Simulation summary

According to DFT (LDA), trigonal B2Al2P3As (P3m1, #156) (remark: doubtful) has a static k value of 11.1. According to DFT-PBEsol, trigonal K3H2F (P-3m1, #164) has a static k value of 7.0.